Within HSE06, Ga5Sc4Ca in P4/mmm, no. 123 is found to have a calculated bandgap of 0.00 eV.

A neutral Ga vacancy (site 4 of 6) in Ga3NPAs in P3m1 (36-atom cell) was studied in r2SCAN, where its largest local spin magnetic moment μ_spin equals 0.807 μB.